* CHf2 (R-3m): r²SCAN B_0 141 GPa
* Nb2RuCu (P4/mmm): GGA-PBEsol B_0 218 GPa
* As3GaIn3P (R3m): PET-OMAD-S (machine-learned potential) B_0 58 GPa
* In2SSe (R3m): PET-OMAD-S (machine-learned potential) B_0 44 GPa
* BeCdHg2Te4 (P-42m): GGA-PBEsol B_0 46 GPa
* Cd3MgSSe3 (R3m): PET-OMat-S (machine-learned potential) B_0 46 GPa
* Si11Sn (Pmm2): PET-OMAD-S (machine-learned potential) B_0 82 GPa
* AgCdMg2Sn4Sr2 (C222): PET-MAD-S 1.6 (machine-learned potential) B_0 45 GPa
* MgLa2InN (P4/mmm): GGA-PBEsol B_0 73 GPa
* TlInH2S2 (P-1): MACE-MPA-0+D3(BJ) (machine-learned potential) (remark: doubtful: it relaxed to a cell whose proportions differ from the given one's by over 8%) B_0 15 GPa
* CoGe2Zr (P4/nmm): MACE-MPA-0 (machine-learned potential) B_0 132 GPa
* BrCa2Cl7 (P1): PET-MAD-S 1.6 (machine-learned potential) B_0 17 GPa